| Compound | System | Functional | Remark | Result |
|---|---|---|---|---|
| a-InGaZnO (In:Ga:Zn = 2:3:1) | O atom (bonded to 2 In, 1 Ga and 1 Zn; 3.71 Å from the defect) at interstitial H (charge +1; as a hydroxyl; nearest metals Ga at 2.5 Å, Ga at 2.6 Å, Ga at 2.6 Å, Zn at 2.7 Å and In at 2.8 Å) | HSE06 on r2SCAN geometries | such values missed their lab check; a learned potential made the glass | nuclear quadrupole coupling constant C_Q of ¹⁷O 4.32 MHz |
| a-In-Ga-O (cation ratio In:Ga = 3:1) | O atom (bonded to 3 In; 3.81 Å from the defect) at an O vacancy holding one H (charge +1; as H on metal; the missing O was bonded to 4 In; nearest metals In at 2.0 Å, In at 2.2 Å, In at 2.4 Å, In at 2.6 Å and In at 3.3 Å) | r2SCAN | such values missed their lab check; a learned potential made the glass | nuclear quadrupole coupling constant C_Q of ¹⁷O 4.61 MHz; asymmetry parameter of the nuclear quadrupole interaction 0.54 |
| a-InGaZnO (In:Ga:Zn = 3:2:1) | O atom (bonded to 2 In, 1 Ga and 1 Zn; 2.47 Å from the defect) at interstitial H (charge +1; as a hydroxyl; nearest metals Ga at 2.4 Å, Ga at 2.6 Å, Ga at 2.6 Å, In at 2.6 Å and In at 2.9 Å) | r2SCAN | such values missed their lab check; a learned potential made the glass | nuclear quadrupole coupling constant C_Q of ¹⁷O 2.81 MHz; asymmetry parameter of the nuclear quadrupole interaction 0.84 |
| a-In-Zn-O (cation ratio In:Zn = 1:2) | O atom (of a hydroxyl; neighbours Zn at 1.92 Å (which has 4 O), Zn at 2.02 Å (4 O), In at 2.34 Å (6 O); H at 1.031 Å; 1.03 Å from the defect) at interstitial H (charge +1; as a hydroxyl; nearest metals Zn at 2.3 Å, Zn at 2.4 Å, Zn at 2.5 Å, In at 2.6 Å and Zn at 2.7 Å) | r2SCAN | such values missed their lab check; a learned potential made the glass; includes a lasting rearrangement of the glass | nuclear quadrupole coupling constant C_Q of ¹⁷O -2.27 MHz; asymmetry parameter of the nuclear quadrupole interaction 0.62 |
| a-InGaZnO (In:Ga:Zn = 1:1:2) | O atom (bonded to 1 In, 1 Ga and 2 Zn; 2.81 Å from the defect) at an O vacancy (charge 0; the missing O was bonded to 1 In and 2 Zn; nearest metals Zn at 1.6 Å, Zn at 1.6 Å, In at 2.1 Å, Zn at 2.8 Å and In at 3.0 Å) | LAK on r2SCAN geometries | such values missed their lab check; a learned potential made the glass; the sign means little, as η is near 1 | nuclear quadrupole coupling constant C_Q of ¹⁷O -3.31 MHz |
| a-In-Ga-O (cation ratio In:Ga = 2:1) | O atom (neighbours Ga at 1.85 Å (which has 4 O), In at 2.10 Å (5 O), In at 2.30 Å (5 O); 2.93 Å from the defect) at an O vacancy holding one H (charge -1; as H on metal; the missing O was bonded to 2 In and 2 Ga; nearest metals In at 1.9 Å, Ga at 2.1 Å, In at 2.2 Å, Ga at 2.3 Å and Ga at 3.4 Å) | HSE06 on r2SCAN geometries | such values missed their lab check; a learned potential made the glass; it may ionize in a larger cell; metals trap two of the electrons, and in HSE06 such forms are almost never as stable as charge +1; includes a lasting rearrangement of the glass | nuclear quadrupole coupling constant C_Q of ¹⁷O 5.20 MHz; asymmetry parameter of the nuclear quadrupole interaction 0.41 |
| a-InGaZnO (In:Ga:Zn = 1:3:6) | O atom (neighbours Zn at 1.90 Å (which has 4 O), Zn at 1.97 Å (4 O), Zn at 2.00 Å (4 O), Zn at 2.09 Å (5 O); 3.06 Å from the defect) at an O vacancy with one H 4.0 Å away (charge -1; as H on metal; the missing O was bonded to 2 Ga and 2 Zn; the metals nearest to the vacant site are Ga at 1.3 Å, Zn at 1.8 Å, Zn at 2.0 Å, Zn at 3.1 Å and Ga at 3.6 Å) | HSE06 on r2SCAN geometries | such values missed their lab check; a learned potential made the glass; metals trap two of the electrons, and in HSE06 such forms are almost never as stable as charge +1; includes a lasting rearrangement of the glass | nuclear quadrupole coupling constant C_Q of ¹⁷O 2.12 MHz; asymmetry parameter of the nuclear quadrupole interaction 0.17 |
| a-In-Zn-O (cation ratio In:Zn = 1:1) | O atom (bonded to 3 In and 1 Zn; 2.89 Å from the defect) at an O vacancy holding two H (charge 0; as two H on metals; the missing O was bonded to 2 In and 2 Zn; nearest metals Zn at 2.0 Å, In at 2.1 Å, Zn at 2.5 Å, In at 2.7 Å and In at 3.4 Å) | HSE06 on r2SCAN geometries | such values missed their lab check; a learned potential made the glass; the structure isn't a minimum in HSE06; the sign means little, as η is near 1 | nuclear quadrupole coupling constant C_Q of ¹⁷O -2.14 MHz |
| amorphous In-Ga-Zn oxide (In:Ga:Zn = 1:4:1) | O atom (bonded to 1 In and 2 Ga; 3.57 Å from the defect) at interstitial H (charge +1; as a hydroxyl; nearest metals Ga at 2.4 Å, In at 2.7 Å, Ga at 3.0 Å, Zn at 3.1 Å and Ga at 3.4 Å) | HSE06 on r2SCAN geometries | such values missed their lab check; a learned potential made the glass | nuclear quadrupole coupling constant C_Q of ¹⁷O 6.41 MHz |
| a-Ga-Zn-O (cation ratio Ga:Zn = 1:1) | O atom (bonded to 4 Zn; 3.21 Å from the defect) at interstitial H (charge -1; as a hydroxyl; nearest metals Zn at 2.5 Å, Zn at 2.6 Å, Zn at 3.0 Å, Ga at 3.0 Å and Zn at 3.2 Å) | r2SCAN | such values missed their lab check; a learned potential made the glass; metals trap two of the electrons | nuclear quadrupole coupling constant C_Q of ¹⁷O -1.89 MHz; asymmetry parameter of the nuclear quadrupole interaction 0.26 |
| a-InGaZnO (In:Ga:Zn = 1:2:1) | O atom (bonded to 1 In, 1 Ga and 1 Zn at 1.88 to 2.15 Å), quenched sample no. 7, free of defects | r2SCAN | such values missed their lab check; a learned potential made the glass; the sign means little, as η is near 1 | nuclear quadrupole coupling constant C_Q of ¹⁷O 3.92 MHz; asymmetry parameter of the nuclear quadrupole interaction 0.99 |
| amorphous Ga2O3 | O atom (bonded to 3 Ga; 3.09 Å from the defect) at an O vacancy holding two H (charge 0; as two H on metals; the missing O was bonded to 3 Ga; nearest metals Ga at 1.7 Å, Ga at 2.1 Å, Ga at 2.9 Å, Ga at 3.2 Å and Ga at 3.5 Å) | r2SCAN | such values missed their lab check; a learned potential made the glass | nuclear quadrupole coupling constant C_Q of ¹⁷O 4.22 MHz; asymmetry parameter of the nuclear quadrupole interaction 0.56 |